DFT results

H/Ge(110) surface, H-covered everywhere but the reaction site, reaction GeH3C4H9(g) → GeH2C4H9* + H* (dissociative adsorption) at two bonded surface atoms (bare Ge and bare Ge), 1.36 nm² surface cell | r2SCAN+rVV10 | Ge-Ge bond length of the newly formed bond in the product: 2.45 Å | H-Ge bond length of the newly formed bond in the product: 1.54 Å
rearranged form of bare β-Si3N4(0001), after replacing 0.7 N per nm² by 3 F each, reaction N(surface) + 3 HF(g) → 3 F(surface) + NH3(g), 1.50 nm² cell | HSE06//r2SCAN+rVV10 (remark: not checked against measurements; a rebuilt layer, which a real surface needn't reach; its edge-sharing tetrahedra may be unusually reactive) | cumulative average reaction energy up to this coverage, starting from zero: -7.96 eV
clean (110) facet of Mo, inhibitor layer of N,N-dimethylaniline (bound by PhNMe2 → C8H10N* + ½ H2), 1.54 nm² supercell | r2SCAN+rVV10 (remark: this method missed its lab check on layers' densities and losses; its electronic state is in doubt) | incremental reaction energy per molecule from 2 to 2.6 molecules per nm²: 0.64 eV
silicon (Si), substitutional Se atom next to a substitutional Zn atom (Se_{Si}–Zn_{Si}), charge 0, atom: Zn with 3 Si at 2.33 Å and 1 Se at 2.63 Å, part of the defect | PBEsol ΔSCF on r2SCAN geometries (remark: such values missed their lab check, which had only other elements; one k-point can split like atoms by about 0.3 eV) | Zn 2p binding energy minus that of zinc substituting for silicon in charge state -2: 0.92 eV